{"formula": "Ba2Ca5Ir3N8", "sg": "No. 99", "xc": "r2SCAN", "net magnetic moment [μB/atom]": 0.10}
{"formula": "Ag2NiF6", "sg": "C2/m", "xc": "r2SCAN+U", "remark": "the magnetic order is undecided", "net magnetic moment [μB/atom]": 0.00}
{"formula": "Ca2Pd3Ga", "sg": "R-3m", "xc": "r2SCAN", "net magnetic moment [μB/atom]": 0.00}
{"formula": "B3O3N", "sg": "No. 160", "xc": "PBE", "net magnetic moment [μB/atom]": 0.00}